First-principles data

| Formula | Symmetry | System | Method | Remark | Result |
|---|---|---|---|---|---|
| Ni(CO)4 adsorbed on Ni-terminated δ-Ni2Si(100) (axes b < a < c) precovered with 5.7 CH3 per nm² | - | A = 1.05 nm² | rev-vdW-DF2 | this method missed its lab check on clean surfaces; the layer rearranges into a higher form than its reference, and a lower one may exist; it may split as it lands; an adsorbed state may be short-lived | change in adsorption energy from the clean surface (positive if weaker) 0.67 eV |
| amorphous Nb2O5 network | - | one triplet O2 molecule, min.-energy site, 1 cell, d(center–nearest atom) = 2.87 Å in pristine glass, min. contact d(O···O) = 2.92 Å | r2SCAN+rVV10 | not checked against measurements; a learned potential made the glass; the search can miss sites where the gas takes an electron or reacts | solution energy (from the free gas, negative if bound) -0.31 eV; zero-point correction to the solution energy 0.03 eV |
| Sc-O bond breaking by HCl(aq) in Sc2O3 modeled as a Sc(OH)2(H2O)-OSc(OH)2(H2O) cluster | - | route starting with metal binding of the new group, in 1 M pre-associated etchant with 3 extra explicit solvent waters | ωB97M-V/SMD//B3LYP-D4 | this method missed its lab check; includes the metal's uptake of water; the metal may hold too few waters; forms with a further bridge, which can be much lower, were left out | Gibbs energy of the reactant complex relative to the separated reactants (25 °C) -127.9 kJ/mol; Gibbs energy of the intermediate relative to the separated reactants (with the bond whole and a new group other than water on the metal, 25 °C) -140.7 kJ/mol; Gibbs energy of the second transition state relative to the separated reactants (Sc-O breaks, 25 °C) -92.3 kJ/mol; Gibbs energy of the product complex relative to the separated reactants (25 °C) -103.5 kJ/mol |
| 4L GaS (stacking sequence AbbA CaaC BccB CbbC, from the bottom) | - | stacking listed bottom to top, anions in uppercase | r2SCAN+rVV10 | not checked against measurements | valence band maximum relative to the vacuum above (at 0.03 of the way from Γ to K) -5.961 eV; share of the valence band maximum on layer 1 from the bottom 14 %; share of the valence band maximum on layer 2 from the bottom 38 %; share of the valence band maximum on layer 3 from the bottom 35 %; share of the valence band maximum on layer 4 from the bottom 12 %; conduction band minimum relative to the vacuum above (at M) -3.886 eV |
| copper oxide (Cu2O) | Pn-3m, no. 224 | defect pair of a chlorine-on-oxygen substitution and a zinc-on-copper substitution, charge 0, atom: Zn with 1 O at 1.92 Å and 2 Cu at 2.36 to 2.37 Å, part of the defect | r2SCAN ΔSCF | such values missed their lab check, which had only other elements | initial-state part of the Zn 2p shift (relative to Zn on Cu's site at charge +1) -1.09 eV |
| titanium silicide (TiSi2) | Fddd, no. 70 | interstitial sulfur, host Si forced off its site and replaced there by S, exposed to 1 bar S2 gas, compound formation suppressed | RPBE on rescaled r2SCAN geometries | not checked against measurements; the lowest interstitial has a host atom off its site, which may take a high barrier to reach | log10 of the solubility in S atoms per host atom (800 °C) -14.0 |
| α-Al2O3 | R-3c | Rh on Al's site, charge -3, spin 1/2, about C1 symmetry, nucleus: O with 3 Al at 1.77 to 1.87 Å and 1 Rh at 2.06 Å, 2.06 Å from the atom with the most spin | r2SCAN on HSE06 geometries | this charge is never the stable one; in a test radical the isotropic part was over 25% off the all-electron value | isotropic ¹⁷O hyperfine coupling a -4.15 MHz; axial ¹⁷O hyperfine coupling b (A∥ = a + 2b) -4.66 MHz |
| α-cristobalite SiO2(101) with 4.9 single silanols per nm² | - | band of the O-H stretch of weakly hydrogen-bonded OH bonded to Si (the lower in wavenumber of 2 such; 2 modes per cell) at the reacting site before the step O-H* + SiMe2(NMe2)2 → O-SiMe(NMe2)2* + CH4, 1.6 nm² cell | rev-vdW-DF2 | not checked against measurements | infrared intensity (per cell, field normal to the surface) 33 km/mol |
| a-In-Ga-O (cation ratio In:Ga = 1:5) | - | O atom (bonded to 2 In and 2 Ga; 2.40 Å from the defect) at an O vacancy holding one H (charge +1; as H on metal; the missing O was bonded to 4 Ga; nearest metals Ga at 1.9 Å, Ga at 2.2 Å, Ga at 2.3 Å, Ga at 2.5 Å and Ga at 3.3 Å) | LAK on r2SCAN geometries | such values missed their lab check; a learned potential made the glass | quadrupole coupling C_Q of ¹⁷O -3.68 MHz |
| P21/c monoclinic phase of ZrO2 with Ca dopants on 6.25% of cation sites and Ta co-dopants on 12.5% | - | σ = 0, single SQS configuration, Zr26Ta4Ca2O64 | r2SCAN+rVV10 | - | density 6.251 g/cm³; effective polar phonon frequency 342 cm-1 |
| HfZrO4 | Pc | Si on Hf's site next to interstitial O, polar orthorhombic phase, Hf and Zr in alternate (001) planes, charge -2, at a 3-fold site of O, C1 symmetry, local vibrational mode: the 3rd highest of 3 found about its light atoms, mostly of atoms other than the defect's O and Si | r²SCAN | its lab check passed, but had no case like this; may lie within the host's longitudinal optical band | isotope shift of the harmonic wavenumber (³⁰Si in place of ²⁸Si at the defect's Si) -1.1 cm-1; isotope shift of the harmonic wavenumber (¹⁸O in place of ¹⁶O at an O 2.44 Å from the defect's O) -13.3 cm-1 |
| tetragonal P4mm PbZr0.5Ti0.5O3(001) slab between two TiC(001) contacts held at the same potential | - | 17 cation planes thick, ending in (Zr,Ti)O2, ordered alloy, rock-salt TiC strained to fit the film, abrupt single-domain model | PBEsol with a finer k-mesh on r2SCAN+rVV10 geometries | the same calculation in HSE06 missed its lab check; the electrode is strained by up to 7.7%; carriers spilled into the film in r2SCAN+rVV10, so barriers and fields reflect a pinned band edge, not the interface | electron barrier (interface that the polarization points away from) 0.91 eV; electron barrier (interface that the polarization points toward) -0.15 eV; hole barrier (interface that the polarization points away from) 1.50 eV; hole barrier (interface that the polarization points toward) 2.56 eV |